DFT results

## cristobalite-like GeSe₂ in I4̄2d, no. 122, germanium-site rhenium, for atomic reservoirs at Δμ(Re) = 0 eV and Δμ(Ge) = 0 eV, zero being the pure element
r2SCAN+rVV10 with HSE06 band edges results
remark: the defect may not keep this charge in a larger cell; an unsure finite-size correction; not checked against measurements
formation energy E_f of the defect with charge -4 for a Fermi level at the top of the valence band: 10.16 eV